{"compound": "amorphous In-Ga-Zn oxide (In:Ga:Zn = 1:2:1)", "system": "O atom (bonded to 1 Ga and 2 Zn at 1.83 to 1.98 Å), defect-free, quenched sample 3", "method": "LAK on r²SCAN geometries", "remark": "such values missed their lab check; a learned potential made the glass", "¹⁷O C_Q [MHz]": -2.87}
{"compound": "Y_Hf–V_O pair at the 180° domain wall lying in the (100) plane of the polar o-phase (Pca2₁) of Hf0.5Zr0.5O2", "system": "tetragonal mode reversed, polar layers unshifted, cations ordered in alternating (001) planes, net defect charge +1, positions (0, 0, 0) and (-0.25, -0.25, 0.25) in the non-polar parent unit cell, O site with CN = 3, 51 Å² of wall per defect pair", "method": "r²SCAN on r²SCAN+rVV10 geometries", "remark": "not checked against measurements; the wall doesn't stay at some places; the wall slides freely from some places; the wall is held partway through a step, so it depends on the defects' spacing; uncorrected for its images' field, which can attract the wall", "defect–domain-wall binding energy (positive = attractive) [eV]": 1.116}
{"compound": "substrate-free HfO2 film 6 cation layers thick, cut parallel to the (101) plane of the tetragonal P42/nmc crystal", "system": "indexed on a 3.6 × 3.6 × 5.2 Å cell, 1×2 cell, bare, doped with 2 Y for Hf and 1 O vacancy per 89 Å² cell, dopants in the middle layers", "method": "r²SCAN on r²SCAN+rVV10 geometries", "remark": "not checked against measurements; the doped film is only metastable", "dissolution energy of bixbyite Y2O3 with displaced host cations forming monoclinic HfO2 [eV per Y]": -0.269, "magnitude of the dopant-induced change in the vacuum potential step across the slab [eV]": 0.19}
{"compound": "Os monovacancy on the Al termination of CsCl-type OsAl(111)", "system": "most stable bulk-truncated termination", "method": "PBEsol + transition-state theory with r²SCAN vibrations", "remark": "the same calculation in r2SCAN missed its lab check on pure metals' adatoms; may depend on the cell's size; this ideal face wouldn't be stable in equilibrium", "log10 of the defect diffusivity in cm²/s at 300 °C": -23.8}